According to HSE, germanium replacing indium (next to 3 Cu, 6 In and 2 Ni) in CuIn3Ni (space group No. 156) (1 in 18) has a ΔE_sub of 0.58 eV. According to MACE-MPA-0 (machine-learned potential), the (110) face of AlV8 (space group No. 139) (6.3 Å film) has a γ_surf of 2.66 J m-2.